DFT results

r²SCAN run on 4H-silicon carbide, Cl at the C position complexed with B at the C position, 4H polytype, charge -2, on the C site with 4 Si at 1.88 to 1.90 Å and the C site with 4 Si at 1.89 Å, atom: Cl with 4 Si at 2.17 to 2.62 Å, part of the defect finished: net Bader charge on Cl in the ground state = -0.89 e
LAK on r2SCAN geometries run on amorphous Ga-Zn-O with Ga:Zn = 2:1, O atom (bonded to 2 Ga and 1 Zn at 1.86 to 2.01 Å), quenched sample no. 7, free of defects (remark: such values missed their lab check; a learned potential made the glass) finished: ¹⁷O quadrupole coupling C_Q (eQV_zz/h) = 4.36 MHz
ωB97M-V/C-PCM//B3LYP-D4 run on In–Sb bond cleavage in InCl₂(H₂O)-SbH₂ (a cluster model of InSb) by H₃PO₄ in aqueous solution, microsolvated by 3 extra waters, 1 mol/L etchant, metal binds the entering ligand first (remark: this method missed its lab check; includes the metal's uptake of water; the metal may hold too few waters) finished: Gibbs free energy change from the separated reactants to the product complex at 25 °C = 25.6 kJ mol⁻¹
GGA-PBEsol run on SiO₂(101) (α-cristobalite, 4.9 single silanols/nm²), band of the skeletal bend at C bonded to Mo and O (mixed with the skeletal bend at Mo bonded to five C and O; the highest in wavenumber of 4 such; one mode per cell) at the reacting site after the step Mo(CO)6 → Mo(CO)5* + CO, computational cell 1.6 nm² in area (remark: such values missed their lab check in r2SCAN+rVV10; the product may have lower forms) finished: ω_harm = 601 cm^-1
GGA-PBEsol run on a-InGaZnO₄ surface at a coverage of 6.9 OH/nm², band of the bend of OH bonded to Ga and In (the 2nd highest in wavenumber of 4 such; one mode per cell) at the reacting site before the step O-H* + O-AlCl2* → (O)2AlCl* + HCl (earlier: AlCl3 monomer binds at O-H and loses Cl as HCl), computational cell 1.2 nm² in area (remark: not checked against measurements; one small patch, and a learned potential made the glass; other bonds also changed, which the equation doesn't show; rough, from few k-points) finished: in-plane infrared intensity Ix + Iy per cell = 170 km/mol
r²SCAN run on zinc telluride, Zn vacancy complexed with P at the Te position, lowest-energy configuration for each charge state (remark: the pair may not be bound; not checked against measurements) finished: lowest principal value of the elastic dipole tensor for q = -3, EF = E_VBM (positive = expansive) = -10.0 eV, intermediate principal value of the elastic dipole tensor (positive = expansive) for charge state -3, Fermi level at the VBM = -10.0 eV, largest principal elastic dipole component, q = -3, Fermi level referenced to and set at the VBM (positive sign for lattice dilation) = -8.8 eV
HSE run on Ga on Hf's site near the interface of amorphous HfO2 on amorphous In3GaZn2O8, 0.1 Å into the amorphous In3GaZn2O8 from interface 1, at a site bonded to 6 O (remark: one site in one model; a metastable level; the glass itself may hold the carrier; involves a charge at which the stack's own anions bond to each other; this method missed its lab check) finished: Et − Ev (+1/0), a-In₃GaZn₂O₈ = 1.67 eV, trap level (+1/0) below EC of a-In₃GaZn₂O₈ = 0.60 eV, Et − Ev (+1/0), a-HfO₂ = 2.08 eV, trap level (+1/0) below EC of a-HfO₂ = 3.48 eV
rev-vdW-DF2 run on WO(C2H4)Cl3 adsorbed on W(110) (remark: some starts fell apart, so it may be short-lived) finished: work function shift on adsorption at 1 adsorbate per 1.14 nm² = 0.08 eV
transition-state theory on rev-vdW-DF2//r2SCAN+rVV10 run on Si(110) surface with each topmost Si atom bonded to one H atom, etch step H2O2(g) → H2O (near the surface, with no covalent bond to it) + O (on the site's own Si and its neighbour Si), with the surface's Si-Si (the named bond) parted (the first reaction of H2O2 near the Si-Si chain bond of (*Si)(*SiH)2SiF), simulation box with 1.25 nm² in-plane area (remark: r2SCAN+rVV10 missed its lab check on barriers; another bond may react more easily) finished: log10 of the forward rate per vacant site (s⁻¹) from the gas at a reactant partial pressure of 1 Torr and 25 °C = -1.4, log10 of the forward rate per vacant site (s⁻¹) from the gas at a reactant partial pressure of 1 Torr and 250 °C = 0.1, log10 of the forward rate per vacant site (s⁻¹) from the gas at a reactant partial pressure of 1 Torr and 600 °C = 1.2, log₁₀ of the surface reaction rate constant k (s⁻¹) from the adsorbed state at 25 °C = 5.0, log₁₀ of the surface reaction rate constant k (s⁻¹) from the adsorbed state at 250 °C = 8.0
optB88-vdW on rev-vdW-DF2 geometries run on bare rutile GeO2(110), ordered monolayer of the sulfonic acid C10H5F17O3S (R-SO3H → RSO3* + H*, R = 1H,1H,2H,2H-perfluorodecyl, H* on a surface anion), 2.24 molecules per nm², 2 per cell (remark: this kind of calculation missed its lab check; sensitive to the slab's thickness; such changes were mostly too negative) finished: work function change upon coating (vacuum level shift, no band bending) = -0.88 eV
r2SCAN+rVV10 on r2SCAN geometries run on an extra V atom in amorphous Si3N4, charge 0, mean over cells (remark: not checked against measurements; a learned potential made the glass; the guest binds to a flaw of the glass in some cells; a lower path may be missing) finished: energy barrier to migrate 10 Å from the most stable site = 3.63 eV
DD-PBE0 on HSE06 geometries run on monoclinic zirconia, Ga at the Zr position complexed with F at the O position, charge +1, spin 1/2, on the O site with 3 Zr at a mean 2.09 Å, about C1 symmetry, nucleus: O with 1 Ga at 1.90 Å and 2 Zr at 2.10 to 2.15 Å, 2.67 Å from the atom with the most spin (remark: a lower, rearranged state exists) finished: isotropic ¹⁷O hyperfine constant A_iso = -5.20 MHz, anisotropic part b of the ¹⁷O hyperfine interaction (A∥ = a_iso + 2b) = -6.75 MHz, ¹⁷O quadrupolar coupling constant CQ = -3.32 MHz, site spin magnetisation (Voronoi-cell integration) = 0.036 electrons
harmonic transition-state theory on r2SCAN+rVV10//rev-vdW-DF2 run on dissociation of adsorbed Al(C₂H₅)₃I into adsorbed Al(C₂H₅)₂I and C₂H₅ on the Al-terminated (110) surface of D0₂₃ ZrAl₃ (remark: the same calculation in rev-vdW-DF2 missed its lab check on barriers; an earlier saddle may be higher; a reactant or product has no intact minimum) finished: log10 of the forward rate constant in s⁻¹ at 200 °C = 7.1, log10 of the forward rate constant in s⁻¹ at 300 °C = 8.0, log10 of the forward rate constant in s⁻¹ at 400 °C = 8.6
r²SCAN run on amorphous In-Ga-O with In:Ga = 3:1, O atom (bonded to 2 In and 1 Ga; 3.26 Å from the defect) at interstitial H (charge +1; as a hydroxyl; nearest metals In at 2.5 Å, In at 2.7 Å, In at 2.9 Å, In at 3.2 Å and In at 3.3 Å) (remark: such values missed their lab check; a learned potential made the glass) finished: ¹⁷O quadrupole coupling C_Q (eQV_zz/h) = 4.38 MHz, electric field gradient asymmetry parameter = 0.68
r2SCAN ΔSCF on r2SCAN+rVV10 geometries run on bare TiN(100), I atom (bonded to Ti of the surface) of reacted SiI4 (split into I3Si (on Ti) and I (on Ti)), coverage 0.86 per nm² (remark: not checked against measurements; other products may be lower) finished: I 3d5/2 BE shift (after adding the work function of the surface without adsorbates, reference: I attached to Si in SiI₄ vapor) = -4.87 eV, I 3d5/2 BE shift, initial-state part (adsorbate-free surface WF added, reference: I bonded to Si in gas-phase SiI₄) = -3.01 eV, electronic relaxation part of the work-function-corrected iodine 3d5/2 XPS shift vs. I attached to Si in SiI₄ vapour (Φ of the adsorbate-free surface added) = -1.86 eV
HISS + one-dimensional multiphonon theory with HSE06 coupling run on β-gallium oxide, Ga vacancy complexed with Zr at the Ga position, on Ga bonded to 4 O at 1.84 Å on average and Ga bonded to 4 O at 1.84 Å on average, magnetization 1 μB per cell at charge -1 and 0 μB per cell at charge -2, not the lowest-energy form at charge -1 (remark: it has rearranged away from the named sites; one charge is never the lowest (negative U); the host also self-traps holes; from an extrapolated curve; near or past the s-wave limit, so it only shows fast capture; such values missed their lab check badly, and real capture can be far faster) finished: direct multiphonon hole capture cross-section at 300 K, charge state -2 = 1.1e-14 cm²
r2SCAN with half a core hole run on amorphous Ga-Zn-O with Ga:Zn = 5:1, O atom (neighbours Ga at 1.87 Å (which has 4 O), Ga at 1.88 Å (5 O), Ga at 1.89 Å (4 O); 2.45 Å from the defect) at an O vacancy (charge 0; the missing O was bonded to 2 Ga and 1 Zn; nearest metals Ga at 1.3 Å, Zn at 1.8 Å, Ga at 2.4 Å, Ga at 2.9 Å and Zn at 3.5 Å) (remark: such values missed their lab check; a learned potential made the glass) finished: O K-edge absorption onset shift relative to the same atom without the defect = -0.44 eV, change in oxygen K-edge X-ray absorption centroid energy from that of the same atom without the defect = -0.24 eV
r2SCAN ΔSCF on r2SCAN+rVV10 geometries run on SnO₂(110) (rutile, clean surface), Cl atom (bonded to Sn of the surface) of reacted SiMe3Cl (split into C3H9Si (on O) and Cl (on Sn)), surface coverage 0.78 nm⁻² (remark: its lab check passed, but had no case like this; other products may be lower) finished: Cl 2p3/2 BE (vs. E_vac of the adsorbate-free surface, one-point calibration to experiment) = 204.27 eV
RPBE//r2SCAN+rVV10 run on H-covered Si₀.₅Ge₀.₅(100) surface (2×1, 1 H on each dimer atom), etch step H2O2(g) → H2O (near the surface, with no covalent bond to it) + O (on the site's neighbour Si and a further Si), with the surface's Si-Si parted (the first reaction of H2O2 near the Ge-Si back bond of (*Ge)(*Si)(*SiH)GeH), near the site: one Si that starts bonded to Si at 2.34, Si at 2.36, Si at 2.39 and Ge at 2.40 Å, 1.22 nm² cell (remark: not checked against measurements; one random arrangement of the alloy) finished: E_ads of the reactant (negative if bound) = 0.14 eV, product energy relative to the separated reactants = -3.92 eV
PBEsol on HSE06 geometries run on A-type lanthanum oxide, Ge at the La position, charge 0, spin 1/2, about C3v symmetry, nucleus: La with 7 O at 2.36 to 2.76 Å, 3.91 Å from the atom with the most spin, mean of 6 alike (remark: this charge is never the stable one; the isotropic part lacks core polarization) finished: A_iso(¹³⁹La) = 10.5 MHz, ¹³⁹La dipolar hyperfine term A_dip (A∥ = A_iso + 2A_dip) = 1.49 MHz
rev-vdW-DF2//r2SCAN+rVV10 run on NH₂/H-terminated AlN(101̄0) (one NH₂ per surface Al, one H per surface N), reaction NH2* + H2O2 → OOH* + NH3 (surface group's replacement), simulation box cross-sectional area: 0.93 nm2 (remark: not checked against measurements) finished: E_ads before reaction (negative = bound) = -0.75 eV, energy of the separated products relative to the separated reactants for the best site identified = -0.96 eV
rev-vdW-DF2 run on layer of atomic O on the Ir(111) surface, 15.5 oxygen atoms per square nanometer (remark: this method missed its lab check on pure metals; metastable, as a structure with a displaced host atom lies lower) finished: average adsorption energy per O atom relative to H₂O(g) − H₂(g), negative if exothermic = 1.26 eV
HSE06 on r2SCAN geometries run on amorphous In-Zn oxide (In:Zn = 1:3), Zn atom (bonded to 4 O; 3.08 Å from the defect) at an O vacancy with one H 2.5 Å away (charge -1; as H on metal; the missing O was bonded to 1 In and 3 Zn; the metals nearest to the vacant site are Zn at 1.5 Å, Zn at 1.7 Å, In at 2.1 Å, Zn at 2.1 Å and Zn at 3.1 Å) (remark: such values missed their lab check; a learned potential made the glass; it may ionize in a larger cell; metals trap two of the electrons, and in HSE06 such forms are almost never as stable as charge +1) finished: C_Q(⁶⁷Zn) = -16.8 MHz
ωB97X-D3(BJ) run on product complex of the gas-phase protolysis MoCp2Cl2 + HI → MoCp2ClI + HCl, 2S+1 = 1 finished: molybdenum–chlorine distance for the bond that the reaction cleaves = 4.33 Å, Mo–Cl Mayer BO (bond cleaved in the reaction) = 0.03, hydrogen–iodine distance for the bond that the reaction cleaves = 2.45 Å, H–I Mayer BO (bond cleaved in the reaction) = 0.13, Mo–I distance (bond formed in the reaction) = 2.76 Å, Mayer bond order (MBO) of the Mo–I bond created during the reaction = 0.90